{"compound": "hydroxylated α-Al2O3(0001), with 5.1 terminal OH and 5.1 bridging OH per nm²", "system": "band of the bend of OH bonded to Al (one mode per cell), 1.4 nm² cell", "method": "DFT-PBEsol", "remark": "such values missed their lab check in r2SCAN+rVV10", "ν̃_harm [cm-1]": 671}